With r2SCAN+D3(BJ), we obtain for NbMoS4 in R3m, rhombohedral (periodic 1/1 multilayer) a mean atomic volume of 18.4 Å³/atom.